We ran rev-vdW-DF2 on CH₃C(C)CHC(CH₂)CH₃* + O* -> CH₃C(C)CHC(CH)CH₃* + OH* on Ru (0001) (remark: this method missed its lab check) and found that its activation barrier from the separately adsorbed reactants is 1.49 eV.

We ran r²SCAN+rVV10//rev-vdW-DF2 on the reaction MoO2Br2* + B* → MoO2Br* + BBr* on Mo(111) (remark: the same calculation in rev-vdW-DF2 missed its lab check; only an estimate, as no saddle converged; a reactant or product has no intact minimum) and found that its activation barrier from the separately adsorbed reactants is 1.06 eV.